When the reaction PH3(g) → PH2* + H* (dissociative adsorption) at neighbouring atoms of two dimers in one row (bare Si and bare Si) on Si(001)-(2×1):H surface, apart from the reacting sites (2.36 nm² cell) is calculated with r2SCAN+rVV10, the P-Si internuclear distance across the new bond in the optimized product structure is 2.27 angstrom and the H-Si internuclear distance across the new bond in the optimized product structure is 1.49 angstrom.